crystal, symmetry, theory, remark, net magnetization [μB/atom]
TiCF7, P2, r2SCAN+U+rVV10, -, 0.00
Al1 Co1 Cs4 Cu4 F24 Li2, "P1, #1", r2SCAN+U, the magnetic order is undecided, 0.11
zinc-blende CoO, -, r2SCAN+U, -, 0.00
Mn2Pt2AlSi, P21/m, DFT-r2SCAN, the magnetic order is undecided, 1.33
C1 O7 Ta2, "P-1, #2", r2SCAN+rVV10, -, 0.00
Fe2PdS4, P4122, r2SCAN+rVV10, -, 0.14
TiV2N3, P-3m1, DFT-r2SCAN, -, 0.00
Al1 Mn4 Ti3, "P4/mmm, #123", DFT-r2SCAN, -, 0.78
CrNb12O8, P4/mmm, DFT-r2SCAN, the magnetic order is undecided, 0.02
P4 Si3, "Pnma, #62", r2SCAN+rVV10, -, 0.00
Cu1 S4 Sb1 Ti1, "P3m1, #156", r2SCAN+rVV10, the magnetic order is undecided, 0.05
C3 N1 Ti4, "R-3m, #166", DFT-r2SCAN, -, 0.00
O3 Pb1 V1, "P4mm, #99", DFT-r2SCAN, -, 0.00
Al4 Mn1 O8, "P2_1/c, #14", DFT-HSE06, -, 0.00
In1 Mo1 N2, "P-31m, #162", DFT-r2SCAN, -, 0.00
Hf1 La2 O4, "P3m1, #156", DFT-r2SCAN, the magnetic order is undecided, 0.07
PdScTe3, C2/m, r2SCAN+rVV10, -, 0.00
Mg1 O5 Sb1 Sc1, "C2/c, #15", r2SCAN+rVV10, -, 0.00
Al2 Ni1 Rh1, "P4/mmm, #123", DFT-r2SCAN, -, 0.00
O6 Si1 Sn1 Zr1, "Imma, #74", r2SCAN+rVV10, -, 0.00
Ca2 Cu1 In1, "P6_3/m, #176", DFT-r2SCAN, -, 0.00
Fe1 H1 Ni1 O6 Te1, "P2_1, #4", r2SCANh, -, 0.00
BiNiO2F, P4mm, r2SCAN+rVV10, -, 0.00
Rh6 Sb1 Ta1, "I4/mmm, #139", DFT-r2SCAN, -, 0.00